Compound & Space group & System & Functional & Remark & Result & measured \\
\hline
MoSTe & Cm & - & HSE06@PBE & - & computed minimum direct energy gap 1.715 eV & - \\
orthorhombic HfNbO4 (010) surface & Pmmn & 7.2 Å thin film & PBE & - & γ$_{surf}$ 0.7 J/m² & - \\
tantalum niobium nitride TaNb$_5$N$_6$ & No. 25 & Ta$_\text{Nb}^{×}$ center (site 1 of 3), 24-site supercell & revPBE & - & computed HOMO-LUMO energy gap ΔE$_{HL}$ 0.000 eV & - \\
MgAl & P2/m & (001) surface, 15.1 Å film & PBEsol & - & E$_{vac}$ − E$_F$ 3.7 eV & - \\
intermetallic TiFe$_3$Co$_2$(100) slab & No. 65 & 6.0 Å thick film & PBE & doubtful & total magnetic moment per atom 1.6 μB/atom & - \\
Al4P2SbAs & Pm & - & PBE0@PBE & - & computed band gap 1.8 eV & - \\
CrBr3 & R-3 & sheet, 2 layers & LDA & - & ionization energy 6.2 eV & - \\
magnesium cadmium zinc oxide Mg$_2$CdZnO$_4$ & No. 156 & Cl$_\text{O}$ center (next to 1 Mg and 3 Zn), 6.25% Cl doping & LDA & - & computed widest band gap in the vicinity of the Fermi level 0.742 eV; computed HOMO-LUMO energy gap ΔE$_{HL}$ 0.000 eV & - \\
Au & Fm-3m & neutral Au vacancy, 27-atom cell, from the pure elements & rVV10 & doubtful: it includes the strain energy of another functional's geometry & ΔE$_f$ 0.1 eV & Au (fcc, Fm-3m): vacancy formation energy = 0.95 eV \\
In$_3$GaSe$_3$S & No. 6 & 2D sheet, layer count 1 & LDA & doubtful & ionization energy 6.2 eV & - \\
intermetallic Ru$_2$FeSn & No. 225 & Sn$_\text{Ru}^{×}$ center, relative to the pure elements, supercell of 32 atoms & PBEsol & - & ΔE$_f$ 1.9 eV & - \\
CsRbO$_6$Cl$_2$ & No. 160 & Se$_\text{Cl}$ center (site 2 of 2), substituted fraction x = 1/6 & HSE06@PBE & - & computed widest band gap in the vicinity of the Fermi level 4.387 eV; computed HOMO-LUMO energy gap ΔE$_{HL}$ 2.035 eV; total magnetic moment per cell 1 Bohr magnetons; maximum atom-resolved spin moment 0.145 Bohr magnetons & - \\
ruthenium iridium oxide RuIr$_3$O$_8$ & No. 65 & - & r2SCAN & - & density of states within about 0.4 eV of the Fermi energy 0.471 states/eV per atom & - \\
titanium iridium silicide Ti$_3$IrSi$_4$ & No. 6 & - & r2SCAN & - & lattice parameter a 4.915 angstrom; b 3.761 angstrom; lattice constant c 6.220 angstrom; cell angle beta (conventional cell) 91.69 deg & - \\
intermetallic Ta$_3$W$_3$Al$_2$ & No. 155 & - & LDA & doubtful & density of states within about 0.4 eV of the Fermi energy 0.744 states/eV per atom & - \\
ordered Sn$_{0.5}$Si$_{0.5}$O$_2$ & No. 5 & - & RPBE & doubtful: it includes the strain energy of another functional's geometry & formation energy per atom -1.8 eV atom⁻¹ & - \\
AgInBi & Imm2 & (010) surface, 4.2 Å film & r2SCAN & - & E$_{vac}$ − E$_F$ 4.4 eV & - \\
lead germanide PbGe & No. 216 & - & WC & - & density of states within about 0.2 eV of the Fermi energy 0.197 states/eV per atom; ⟨v$_F$⟩ 8.109 10⁵ m/s & - \\
orthorhombic AgCuAs2Te2 (100) surface & Pmn2_1 & 4.4 Å thin film & PBE & - & ionization energy 4.8 eV & - \\
layered perovskite Sr$_2$VO$_4$(001) slab & - & 12.8 Å thick film & revPBE & - & total magnetic moment per atom 0.1 μB/atom & - \\
Zr (zirconium) & - & slab cut parallel to the (0001) plane, ~13 Å thick, outermost Zr replaced by Ti & PBEsol & - & E$_{vac}$ − E$_F$ 4.0 eV & - \\
BaSrHfTiO6 & Pmmm & - & PBEsol+U & doubtful: the cell and its end members may not have kept one structure & BaSrTi$_2$O$_6$–BaSrHf$_2$O$_6$ mixing energy (Amm2 endmembers as reference) 10.90 meV/atom & - \\
bcc iron & - & Nb$_\text{Fe}$ center, substituted fraction x = 1/32 & PBEsol & - & substitution energy -0.1 eV & - \\
FeCo2Ni5 & Pm & - & vdW-DF-cx & - & total magnetic moment per atom 1.1 μB/atom & - \\
HfSn3Te2S6 & - & sheet & PBEsol & - & density of states within about 0.4 eV of the Fermi energy 0.180 states/eV per atom & - \\
tantalum manganese germanide TaMnGe$_4$ & No. 12 & (100) surface, 16.3 Å thick film & PET-OMat-S (machine-learned potential) & - & γ$_{surf}$ 0.8 J/m² & - \\
Cd$_2$Ag$_2$AsPO$_8$ & No. 38 & - & PBEsol & - & average nearest-neighbor distance around As (CN = 4) 1.719 angstrom & - \\
ordered Ta$_{0.5}$Nb$_{0.5}$C & No. 123 & - & PBE & - & density of states within about 0.2 eV of the Fermi energy 0.327 states/eV per atom; ⟨v$_F$⟩ 8.818 10⁵ m/s & - \\
aluminum indium gallium selenide Al$_4$InGaSe$_6$ & - & 2D sheet & r2SCAN & doubtful & conduction band minimum below the vacuum level 3.8 eV & - \\
white tin (tin) & - & (100) surface, 8.9 Å thick film & LDA & doubtful: it includes the strain energy of another functional's geometry & γ$_{surf}$ 0.6 J/m² & Sn (I41/amd): mean surface energy = 0.68 J/m² (at the melting point) \\
intermetallic Ti$_2$MoAl(110) slab & No. 225 & 8.9 Å thick film & LDA & - & computed band gap 0.0 eV & - \\
HfWO4 & Cmmm & (010) surface, 10.4 Å film & MACE-MPA-0 (machine-learned potential) & - & γ$_{surf}$ 1.0 J/m² & - \\